Calculated properties

Within GGA-PBEsol, Mo2W3C5 (space group Amm2) (on the lattice of Ta2W3C5) is found to have an EPC constant λ of 0.170 and an electron MFP at 300 K of 19.95 nm.
La3AlO (space group Pm-3m) (+3.38% shear strain between [110] and [001]) was studied in r2SCAN meta-GGA, where its EPC constant λ equals 0.317 and its electron MFP at 300 K equals 7.916 nm.
B2 MgLa (space group Pm-3m) was studied in GGA-PBEsol, where its EPC constant λ equals 0.498 and its electron MFP at 300 K equals 3.792 nm.
Within r2SCAN meta-GGA, YPdAg4 (space group F-43m) is found to have an EPC constant λ of 0.667 and an electron MFP at 300 K of 5.308 nm.
B1 Mg1 Ni3 (space group Pm-3m) was studied in GGA-PBEsol, where its EPC constant λ equals 0.691 and its electron MFP at 300 K equals 2.790 nm.
Cu1 Mo2 Pt1 (space group Pmm2) was studied in r2SCAN meta-GGA, where its EPC constant λ equals 0.418 and its electron MFP at 300 K equals 6.270 nm.
C1 Si1 V2 (space group Pmn2<sub>1</sub>) (with the lattice vectors of Mo<sub>2</sub>CSi) was studied in GGA-PBEsol, where its EPC constant λ equals 0.321 and its electron MFP at 300 K equals 4.090 nm.
W1 Zn1 (space group P2<sub>1</sub>/m) was studied in r2SCAN meta-GGA, where its EPC constant λ equals 0.243 and its electron MFP at 300 K equals 12.05 nm.
Within r2SCAN meta-GGA, Sc1 Zn2 (space group Fd-3m) is found to have an EPC constant λ of 0.428 and an electron MFP at 300 K of 4.375 nm.
Within r2SCAN meta-GGA, CaCuO2 (space group P4/mmm) (-1.6% biaxial strain in the (110) plane) is found to have an EPC constant λ of 0.112 and an electron MFP at 300 K of 33.80 nm.
Within GGA-PBEsol, Ca1 Ga2 Ni1 (space group Cmcm) is found to have an EPC constant λ of 0.379 and an electron MFP at 300 K of 7.434 nm.
Within r2SCAN meta-GGA, Y2CuPt (space group Fm-3m) is found to have an EPC constant λ of 0.451 and an electron MFP at 300 K of 5.878 nm.